First-principles data

Formula; Space group; System; Functional; Remark; Surface energy γ [J/m^2]
Li2Ti3Pd2AuIn3; I-4m2; (102) surface; r²SCAN; may be polar; 1.58